Calculated properties

Calculations on a (100) slab of tetragonal Zr3Al2 [P42/mnm] (7.6 Å film) with hybrid DFT (HSE06) (remark: doubtful: it includes the strain energy of another functional's geometry) yield a surface energy of 2.05 J/m2. Calculations on a (11-20) slab of rhombohedral trizirconium tetranitride [R-3m] (8.5 Å film) with DFT (r2SCAN) yield a surface energy of 2.17 J/m2.